| Crystal | Space group | Case | Theory | Remark | Result |
|---|---|---|---|---|---|
| MoW3Te8 | Imm2 | +2% biaxial strain in the (010) plane, other dimensions held | DFT (LDA) | - | calculated band gap Eg 0.6 eV |
| CrIr5 | Cmmm | spins up-up-down | DFT (PBEsol) | doubtful | largest on-site spin moment 0.027 Bohr magnetons |